Q: What does r²SCAN+rVV10 give for Rb2Hg3Se4 (Ibam)?
A: The pressure derivative of the band gap is 37.1 meV/GPa, the calculated slope of Eg versus the natural logarithm of volume is -0.94 eV, the calculated direct-gap volume deformation potential aV is -0.87 eV and the bulk modulus B is 25.4 GPa.